DFT results

| Compound | Space group | Case | Method | Remark | Result | expt. |
|---|---|---|---|---|---|---|
| Ba4Zr3O10 | I4/mmm | at 4 GPa | GAM | doubtful | hole conductivity effective mass (directional harmonic mean) 1.652 mₑ | - |
| Bi₃AsTe₆ | R3m, no. 160 | - | SCAN+rVV10 | doubtful: the gap is so narrow that the bands may be inverted | hole conductivity effective mass (directional harmonic mean) 0.109 mₑ | - |
| C₁₉H₁₄F₆N₂ | P-1, no. 2 | - | LDA | doubtful: the cell isn't fully relaxed | hole conductivity effective mass (directional harmonic mean) 3.823 mₑ | - |
| Ge₃Si | C2/m, no. 12 | +1.5% uniaxial strain along [100], other dimensions held | r²SCAN | - | hole conductivity effective mass (directional harmonic mean) 0.102 mₑ | - |
| Bi2Te3 | R-3c | - | GGA-PBEsol | - | hole conductivity effective mass (directional harmonic mean) 0.704 mₑ | Bi2Te3 (R-3m): hole mass = 0.21 m_e (300 K) |
| PbMg2Se2Te | P3m1 | - | GGA-PBEsol | - | hole conductivity effective mass (directional harmonic mean) 0.330 mₑ | - |
| MgScAlTe₄ | I-4, no. 82 | +1% uniaxial strain along [110] | GLLB-SC | doubtful | hole conductivity effective mass (directional harmonic mean) 1.029 mₑ | - |
| TlInB₂O₆ | R-3, no. 148 | -2% biaxial strain in the (11-20) plane | LDA | - | hole conductivity effective mass (directional harmonic mean) 1.287 mₑ; E_strained − E_unstrained 6.483 meV per atom; mean in-plane stress σ∥ (positive = tensile) -4.912 GPa | - |
| ScAgSe₂ | R-3m, no. 166 | - | LAK | - | hole conductivity effective mass (directional harmonic mean) 0.349 mₑ | - |
| CuPbSeF | P4/nmm, no. 129 | - | optB88-vdW | - | hole conductivity effective mass (directional harmonic mean) 0.872 mₑ | - |
| MgGeAs2 | I-42d | +2.4% biaxial strain in the (100) plane | TASK | - | hole conductivity effective mass (directional harmonic mean) 0.264 mₑ | - |
| Cs₃NbO₄ | Imm2, no. 44 | +0.75% biaxial strain in the (001) plane | GGA-PBEsol | doubtful | hole conductivity effective mass (directional harmonic mean) 6.067 mₑ | - |
| C₂₂H₃₂Te₄ | P-1, no. 2 | - | r2SCAN+D3(BJ)-ATM | - | hole conductivity effective mass (directional harmonic mean) 1.147 mₑ | - |
| GaAl4BP6 | P3m1 | - | r²SCAN | - | hole conductivity effective mass (directional harmonic mean) 0.352 mₑ; shear modulus (VRH average) 55.46 GPa; VRH Young's modulus 139.4 GPa; stiffness matrix element C11 169.3 GPa; stiffness matrix element C12 59.35 GPa | - |
| double perovskite Ca₂LaNbO₆ | - | - | GGA-PBEsol | doubtful | hole conductivity effective mass (directional harmonic mean) 3.268 mₑ | - |
| C6H6N4O2 | P-1 | +3% biaxial strain in the (001) plane | HISS | doubtful | hole conductivity effective mass (directional harmonic mean) 4.579 mₑ | - |
| Ge₂STe | Pmc2₁, no. 26 | - | GGA-PBEsol | doubtful: the gap is so narrow that the bands may be inverted | hole conductivity effective mass (directional harmonic mean) 0.189 mₑ | - |
| MgTe | P-3m1, no. 164 | - | LDA | - | hole conductivity effective mass (directional harmonic mean) 0.358 mₑ; shear modulus (VRH average) 9.26 GPa; VRH Young's modulus 25.17 GPa; stiffness matrix element C11 51.12 GPa; stiffness matrix element C12 32.18 GPa | - |
| Na2Li2ZrS2O2 | C2/m | - | TASK | - | hole conductivity effective mass (directional harmonic mean) 0.689 mₑ | - |
| Ag₂SiSe₃ | Cmc2₁, no. 36 | - | SCAN | - | hole conductivity effective mass (directional harmonic mean) 0.871 mₑ | - |
| C₂H₆Hg | P2₁/c, no. 14 | - | r²SCAN | doubtful | hole conductivity effective mass (directional harmonic mean) 2.135 mₑ | - |
| HfZr3O8 | P1 | +1.5% biaxial strain in the (001) plane | r²SCAN | - | hole conductivity effective mass (directional harmonic mean) 1.790 mₑ; E_strained − E_unstrained 6.755 meV per atom; mean in-plane stress σ∥ (positive = tensile) 6.673 GPa | - |
| Sc₅GaN₆ | C2/m, no. 12 | - | SCAN | - | hole conductivity effective mass (directional harmonic mean) 0.408 mₑ | - |
| C₁₂H₁₀Cl₂HgN₂O₄ | P-1, no. 2 | - | mBJ | doubtful | hole conductivity effective mass (directional harmonic mean) 2.734 mₑ | - |